First-principles data

Within r²SCAN, LaWO4Cl (space group #14) is found to have a net magnetic moment of 0.00 μB per atom. The (112) surface of TaW2Pd (space group P42/mmc) was studied in r²SCAN, where its work function equals 4.33 eV. GaSb2SeS3Cl (space group #11) was studied in r²SCAN+rVV10, where its density equals 4.19 g/cm³, its energy above competing phases equals 47 meV/atom and its cohesive energy equals 3.27 eV/atom. Within HSE06, Hf2ZrTi2Os5Ir5Al5 (space group #5) is found to have a calculated band gap of 1.06 eV. Tc2MnPd3 (space group P-62m) was studied in r²SCAN, where its net magnetic moment equals 0.00 μB per atom. CaPdZnSi2 (space group #119) was studied in r²SCAN, where its net magnetic moment equals 0.00 μB per atom. ZnAl2S4 (zinc thioaluminate) (space group #227) was studied in HSE06, where its formation energy equals -1.18 eV per atom. Within r²SCAN+rVV10, LaBN2 (space group R-3c) is found to have a formation energy of -1.60 eV per atom. Measurements on Ac2S3 (cubic Ce2S3 type, I-43d) find a density of 6.75 g/cm³ (X-ray density from lattice constants, X-ray diffraction). Ac2S3 (actinium sulfide) (space group #62) was studied in HSE06, where its calculated least direct gap equals 1.96 eV, its calculated band gap with spin-orbit coupling equals 1.92 eV, its density equals 6.59 g/cm³ and its energy above competing phases equals 8 meV/atom. Ta2CH (space group P3m1) was studied in r²SCAN, where its bulk modulus equals 252 GPa. Within r²SCAN, LaScZr2S6 (space group C2/m) is found to have a bulk modulus of 70 GPa. Within r²SCAN, BaThO3 (barium thorate) (space group #62) is found to have a formation energy of -3.63 eV per atom. Within r²SCAN+U, Bi4Fe8O19 (space group P2/m) is found to have a formation energy of -1.52 eV per atom. the IrCu(0001) surface (space group #166) (slab: large) was studied in r²SCAN, where its adsorption energy of N by r2SCAN equals -0.60 eV, its adsorption energy of O by r2SCAN equals 0.26 eV and its adsorption energy of N less that of O by r2SCAN equals -0.85 eV. Rb3BAs2 (space group #71) was studied in HSE06, where its calculated band gap equals 1.94 eV. Within r²SCAN, TeSO6 (space group #2) is found to have a net magnetic moment of 0.00 μB per atom. Within r²SCAN, PtCu2Ag5 (space group #123) is found to have a density of 11.48 g/cm³, an energy above competing phases of 106 meV/atom, a cohesive energy of 3.43 eV/atom and a states at Fermi level of 0.23 per eV per atom. Y11Ga20AlO48 (space group #5) was studied in r²SCANh, where its net magnetic moment equals 0.00 μB per atom. Cs2Ge2SiO7 (space group Cc) was studied in r²SCAN+rVV10, where its net magnetic moment equals 0.00 μB per atom. Sr6CuNi4O15 (space group #5) was studied in r²SCAN, where its net magnetic moment equals 0.00 μB per atom. Within r²SCAN+rVV10, the (130) surface plane of ThSi (thorium monosilicide) (space group #63) is found to have a surface energy of 1.51 J/m². Mg3VS4 (space group #166) was studied in HSE06, where its calculated band gap equals 2.45 eV. Within PBEsol, GeNb2O6 (space group #15) is found to have a volume of 12.7 Å³ per atom. ScHfZrFe5Co (space group #164) was studied in r²SCAN, where its density equals 8.28 g/cm³, its energy above competing phases equals 9 meV/atom, its cohesive energy equals 5.14 eV/atom and its states at Fermi level equals 0.56 per eV per atom.